compound	symmetry	system	theory	formation energy [eV]
Cd5Zn3S7Te	Cm	neutral Cd monovacancy (V(Cd)) (site 2 of 3), 32 atoms per supercell, pure elements as reference	r²SCAN	3.58